Calculated properties

## MnCo3Te2Se2 (space group Cmm2, #35)
SevenNet-l3i5 (machine-learned potential) results
incompressibility: 65 GPa

## ZrRuCoAl (space group F-43m, #216)
DFT-PBEsol results
incompressibility: 195 GPa

## Se2S (space group C2, #5)
BLYP+D3 results
incompressibility: 18 GPa

## Sc3Au2Zn2Sn2 (space group Cm, #8)
SevenNet-0 (machine-learned potential) results
incompressibility: 77 GPa

## RaSr2PdO5 (space group Immm)
PET-MAD-S 1.6 (machine-learned potential) results
incompressibility: 97 GPa

## WIr2Ga (space group P4/mmm, #123)
DFT-r2SCAN results
incompressibility: 291 GPa

## Zr2Sn (space group P63/mmc, #194), on the lattice of Ti2Sn
SevenNet-0 (machine-learned potential) results
incompressibility: 246 GPa

## CoAg (space group P21/m, #11)
DFT-r2SCAN results
incompressibility: 128 GPa